Simulation summary

[r2SCAN] amorphous InGaZnO₄ generated with a cooling rate of 3 K/ps, O atom (bonded to 3 Ga; 3.71 Å from the defect) at an O vacancy holding one H (charge -1; as H on metal; the missing O was bonded to 1 In, 1 Ga and 2 Zn; nearest metals Ga at 1.7 Å, Zn at 1.9 Å, In at 2.4 Å, Zn at 2.5 Å and Ga at 3.5 Å) (remark: such values missed their lab check; a learned potential made the glass; it may ionize in a larger cell; metals trap two of the electrons, and in HSE06 such forms are almost never as stable as charge +1): ¹⁷O quadrupole coupling C_Q (eQV_zz/h) = 4.16 MHz, quadrupolar asymmetry = 0.47